Simulation summary

Formula & System & Method & Remark & Result \\
\hline
H-covered Si(001)-2×1 with rebonded SB steps & reaction Si2H6(g) + H* → SiH3* + SiH4(g) (exchange with a surface group; the molecule's Si atom gives one of its own H atoms to the leaving group, and takes the surface's) at a surface Si atom that is rebonded to a step, 4.73 nm² cell & transition-state theory on rev-vdW-DF2//r2SCAN+rVV10 & not checked against measurements & log₁₀ of the rate of crossing the barrier from the gas, per free site, in s⁻¹, at p = 1 Torr and T = 400 °C -7.9; log₁₀ of the rate of crossing the barrier from the gas, per free site, in s⁻¹, at p = 1 Torr and T = 600 °C -5.4; log₁₀ of the rate of crossing the barrier from the gas, per free site, in s⁻¹, at p = 1 Torr and T = 800 °C -3.8; log₁₀ of the rate of crossing the barrier from the gas, per free site, in s⁻¹, at p = 1 Torr and T = 1000 °C -2.7; log10 k (s⁻¹) for barrier crossing from the adsorbed state, 400 °C 0.0; log10 k (s⁻¹) for barrier crossing from the adsorbed state, 600 °C 2.9 \\
low-quartz SiO2 (0001) surface covered with geminal silanols at 9.7 OH groups per nm² & etch step (*O)2SiF2 + CH2F2(g) → (*O)SiF3 + *OCH2F (CH2F2 breaking the Si-O back bond), simulation cell of 1.44 nm² & transition-state theory on HSE06-D3(BJ)//r2SCAN+rVV10 with a ωB97M-V cluster correction & r2SCAN+rVV10 missed its lab check on barriers; a lower path may exist & base-10 logarithm of the reaction rate in s⁻¹ per unoccupied site, starting from the gaseous reactant at 1 Torr and 25 °C -49.1; base-10 logarithm of the reaction rate in s⁻¹ per unoccupied site, starting from the gaseous reactant at 1 Torr and 250 °C -27.7; base-10 logarithm of the reaction rate in s⁻¹ per unoccupied site, starting from the gaseous reactant at 1 Torr and 600 °C -16.1; log₁₀ of the surface reaction rate constant k (s⁻¹) from the adsorbed state at 25 °C -43.5; log₁₀ of the surface reaction rate constant k (s⁻¹) from the adsorbed state at 250 °C -20.3; log₁₀ of the surface reaction rate constant k (s⁻¹) from the adsorbed state at 600 °C -7.9 \\
Ge(100) (2×1) dimer surface, one OH and one H per dimer, OH on the same-side atom of successive dimers & reaction O-H* + WF6 → O-WF5* + HF (first ligand exchange), A = 1.28 nm² per surface cell & transition-state theory on HSE06-D3(BJ)//r2SCAN+rVV10 & r2SCAN+rVV10 missed its lab check on barriers & log₁₀ of the rate of crossing the barrier from the gas, per free site, in s⁻¹, at p = 1 Torr and T = 100 °C 0.8; log₁₀ of the rate of crossing the barrier from the gas, per free site, in s⁻¹, at p = 1 Torr and T = 200 °C 0.8; log₁₀ of the rate of crossing the barrier from the gas, per free site, in s⁻¹, at p = 1 Torr and T = 300 °C 0.7; log₁₀ of the rate of crossing the barrier from the gas, per free site, in s⁻¹, at p = 1 Torr and T = 400 °C 0.8; log10 k (s⁻¹) for barrier crossing from the adsorbed state, 100 °C 3.5; log10 k (s⁻¹) for barrier crossing from the adsorbed state, 200 °C 5.6 \\
β-Si3N4(0001) with NH2 and NH coverages of 6.0 and 6.0 nm⁻² & etch step (*N)2(*NH)Si(OH) + HF(g) → (*N)2(*NH)SiF + H2O(g) (HF replacing OH), simulation cell of 1.50 nm² & transition-state theory on HSE06-D3(BJ)//r2SCAN+rVV10 & r2SCAN+rVV10 missed its lab check on barriers & base-10 logarithm of the reaction rate in s⁻¹ per unoccupied site, starting from the gaseous reactant at 1 Torr and 250 °C -8.8; base-10 logarithm of the reaction rate in s⁻¹ per unoccupied site, starting from the gaseous reactant at 1 Torr and 600 °C -4.3; log₁₀ of the surface reaction rate constant k (s⁻¹) from the adsorbed state at 25 °C -18.1; log₁₀ of the surface reaction rate constant k (s⁻¹) from the adsorbed state at 250 °C -5.2; log₁₀ of the surface reaction rate constant k (s⁻¹) from the adsorbed state at 600 °C 1.7 \\
otherwise H-covered Si(001) with a (2×1) reconstruction & reaction PH3(g) → PH2* + H* (dissociative adsorption) at the two atoms of one dimer (bare Ge and bare Ge), A = 2.36 nm² per surface cell & transition-state theory on HSE06-D3(BJ)//r2SCAN+rVV10 & r2SCAN+rVV10 missed its lab check on barriers & log₁₀ of the rate of crossing the barrier from the gas, per free site, in s⁻¹, at p = 1 Torr and T = 400 °C 4.0; log₁₀ of the rate of crossing the barrier from the gas, per free site, in s⁻¹, at p = 1 Torr and T = 600 °C 3.6; log₁₀ of the rate of crossing the barrier from the gas, per free site, in s⁻¹, at p = 1 Torr and T = 800 °C 3.5; log₁₀ of the rate of crossing the barrier from the gas, per free site, in s⁻¹, at p = 1 Torr and T = 1000 °C 3.4; log10 k (s⁻¹) for barrier crossing from the adsorbed state, 400 °C 6.6; log10 k (s⁻¹) for barrier crossing from the adsorbed state, 600 °C 7.9 \\
GaN(000-1)-(2×2)-Ga_ad, clean surface & reaction N2H4(g) → NH2* + NH2* (dissociative adsorption; NH2 goes to the N rest atom and NH2 to the Ga adatom) at an adatom and the nearest rest atom (bare Ga and bare N), A = 1.05 nm² per surface cell & transition-state theory on HSE06-D3(BJ)//r2SCAN+rVV10 & r2SCAN+rVV10 missed its lab check on barriers & log₁₀ of the rate of crossing the barrier from the gas, per free site, in s⁻¹, at p = 1 Torr and T = 700 °C 3.0; log₁₀ of the rate of crossing the barrier from the gas, per free site, in s⁻¹, at p = 1 Torr and T = 900 °C 2.8; log₁₀ of the rate of crossing the barrier from the gas, per free site, in s⁻¹, at p = 1 Torr and T = 1100 °C 2.7; log10 k (s⁻¹) for barrier crossing from the adsorbed state, 700 °C 4.9; log10 k (s⁻¹) for barrier crossing from the adsorbed state, 900 °C 6.3; log10 k (s⁻¹) for barrier crossing from the adsorbed state, 1100 °C 7.3 \\
fluorinated alpha-Al2O3(0001), 10.2 F/nm² & ligand transfer F* + SiCl2(CH3)2 → Cl* + SiFCl(CH3)2, which hands Cl to a top Al atom (originally bonded to 2 O and 2 F), surface area of 1.37 nm² per cell & transition-state theory on HSE06-D3(BJ)//r2SCAN+rVV10 & r2SCAN+rVV10 missed its lab check on barriers; the starting site has a lower form & log10 of the rate per vacant site in s⁻¹ for barrier crossing from the gas phase, 1 Torr and 150 °C 1.8; log10 of the rate per vacant site in s⁻¹ for barrier crossing from the gas phase, 1 Torr and 250 °C 1.6; log10 of the rate per vacant site in s⁻¹ for barrier crossing from the gas phase, 1 Torr and 350 °C 1.4; log10 k (k in s⁻¹) at 150 °C, starting from the adsorbed state 6.1; log10 k (k in s⁻¹) at 250 °C, starting from the adsorbed state 7.3; log10 k (k in s⁻¹) at 350 °C, starting from the adsorbed state 8.1 \\
(100)-oriented HfF4 surface & ligand transfer F* + SiCl4 → Cl* + SiFCl3, which hands Cl to a top Hf atom (originally bonded to 6 F), surface area of 1.52 nm² per cell & transition-state theory on rev-vdW-DF2//r2SCAN+rVV10 & r2SCAN+rVV10 missed its lab check on barriers & log10 of the rate per vacant site in s⁻¹ for barrier crossing from the gas phase, 1 Torr and 150 °C -5.5; log10 of the rate per vacant site in s⁻¹ for barrier crossing from the gas phase, 1 Torr and 250 °C -4.4; log10 of the rate per vacant site in s⁻¹ for barrier crossing from the gas phase, 1 Torr and 350 °C -3.6; log10 k (k in s⁻¹) at 150 °C, starting from the adsorbed state 2.3; log10 k (k in s⁻¹) at 250 °C, starting from the adsorbed state 4.1; log10 k (k in s⁻¹) at 350 °C, starting from the adsorbed state 5.3 \\